- HfSiC2 (P63mc): revPBE volume 14 Å³ per atom